Simulation summary

With HISS, we obtain for ordered Cd0.5Hg0.5Se (Cm, no. 8) a formation energy referenced to the P63mc phases of CdSe and HgSe of 1.580 meV per atom.